β-Si₃N₄(0001) surface with 6.0 NH₂/nm² and 6.0 NH/nm², reaction N-SiH2(SiH3)* + NH3 → N-SiH2(NH2)* + SiH4 (co-reactant's ligand exchange; following N-H* + Si3H8 → N-SiH2(SiH3)* + SiH4; the grafted Si is bonded to one NH of the surface), in-plane supercell area of 1.50 nm² by HSE06-D3(BJ)//r2SCAN+rVV10 (remark: r2SCAN+rVV10 missed its lab check on barriers) -> energy barrier relative to the adsorbed reactants 1.14 eV, saddle-point energy relative to the reactant asymptote 0.80 eV, back-reaction barrier from the surface-bound products 1.47 eV, effective activation barrier E_eff (maximum height of any state above any preceding state, desorption included) 1.14 eV
F-terminated monoclinic HfO₂(001) (7.6 bridging F/nm²), F atom (bonded to Cl; F-Cl 1.66 Å) of intact adsorbed ClF3, coverage 0.95 × 10¹⁴ cm⁻² by PBEsol ΔSCF on r2SCAN+rVV10 geometries (remark: its lab check passed, but had no case like this; one of several forms of this termination; the surface is metastable, as it has a lower form; at best metastable, as a reacted form is lower; less sure, as electrons probably drifted into a level that the hole pulls down) -> E_B(F 1s) (adsorbate-free surface E_vac = 0, calibrated to one experimental line) 692.68 eV
Ga1 Pt1 Sc1 (Pnma), single-crystalline, specularity parameter p = 0, average over crystal orientations by r2SCAN+SOC + a Boltzmann size-effect model (remark: not checked against measurements; its bulk resistivity comes from a calculation that missed its lab check) -> resistivity of a 5 nm wide square wire at 295 K 71.7 μΩ·cm, resistivity of a 10 nm wide square wire at 295 K 52.7 μΩ·cm, resistivity of a 20 nm wide square wire at 295 K 43.4 μΩ·cm, resistivity of a 50 nm wide square wire at 295 K 38.2 μΩ·cm
amorphous 1:3:6 indium-gallium-zinc oxide, Zn atom (bonded to 5 O; 3.83 Å from the defect) at an O vacancy with one H 3.6 Å away (charge -1; as H on metal; the missing O was bonded to 4 Zn; the metals nearest to the vacant site are Zn at 1.6 Å, In at 1.6 Å, Zn at 1.9 Å, Zn at 3.3 Å and Zn at 3.5 Å) by r2SCAN (remark: such values missed their lab check; a learned potential made the glass; metals trap two of the electrons, and in HSE06 such forms are almost never as stable as charge +1) -> nuclear quadrupole coupling constant C_Q of ⁶⁷Zn 17.1 MHz, η (EFG) 0.37